Calculated properties

Compound  Space group  Case  Method  Energy of formation of a 5 nm nanocrystal based on surface slabs optimised with an ML potential instead of DFT [eV/atom]
Cu3In3Al2As2Se6  I-43m, cubic  -  r2SCAN+rVV10, with faces that a learned potential relaxed and DFT didn't  -0.448
Ti8CdB14Sb  P3m1, trigonal  -  r2SCAN, with faces that a learned potential relaxed and DFT didn't  -0.813
BaBiO3  P-1, triclinic  -  PBEsol, with faces that a learned potential relaxed and DFT didn't  -1.745
NaSnSi3P4  C2/m  -  r2SCAN+rVV10, with faces that a learned potential relaxed and DFT didn't  -0.184
CuF3  Fd-3m  -  r2SCAN, with faces that a learned potential relaxed and DFT didn't  -1.565
BaMgTe2  R-3m  -  r2SCAN+rVV10, with faces that a learned potential relaxed and DFT didn't  -1.375
chalcopyrite AuInTe2  -  face: (0 0 1)  r2SCAN+rVV10, with faces that a learned potential relaxed and DFT didn't  -0.154
alpha-Al2S3  P61  -  r2SCAN+rVV10, with faces that a learned potential relaxed and DFT didn't  -1.133
CuScGaO4  P2/m  -  r2SCAN, with faces that a learned potential relaxed and DFT didn't  -2.179
LiCuMgSiSe4  I-4  -  r2SCAN+rVV10, with faces that a learned potential relaxed and DFT didn't  -0.759
Ta3Ru  Fm-3m, cubic  -  r2SCAN, with faces that a learned potential relaxed and DFT didn't  0.176
BaCu2O2  I4_1/amd, tetragonal  -  r2SCAN, with faces that a learned potential relaxed and DFT didn't  -1.381
Na4Li2PtAs4  P4/mnc, tetragonal  face: (0 0 1)  r2SCAN+rVV10, with faces that a learned potential relaxed and DFT didn't  -0.432
SrCuO2  Cmcm, orthorhombic  -  r2SCAN, with faces that a learned potential relaxed and DFT didn't  -1.832
rhombohedral LaAlO3  -  -  PBEsol, with faces that a learned potential relaxed and DFT didn't  -3.247
Mn5Ge2Si  Cmcm, orthorhombic  -  r2SCAN, with faces that a learned potential relaxed and DFT didn't  -0.072